First-principles data

At the r²SCAN + SOC level, negative charge carriers (e⁻) in Rb2PbO3 (Cmc21) shows a Seebeck coefficient at 600 K (doping 1e+18 per cm³) of -497 μV/K, a Seebeck coefficient at 600 K (doping 1e+19 per cm³) of -301 μV/K and a Seebeck coefficient at 600 K (doping 1e+20 per cm³) of -128 μV/K.

According to r²SCAN + SOC, negative charge carriers (e⁻) in InV3O9 (C2/c) has a Seebeck coefficient at 600 K (doping 1e+18 per cm³) of -733 μV/K, a Seebeck coefficient at 600 K (doping 1e+19 per cm³) of -535 μV/K, a Seebeck coefficient at 600 K (doping 1e+20 per cm³) of -337 μV/K and a Seebeck coefficient at 600 K (doping 1e+21 per cm³) of -139 μV/K.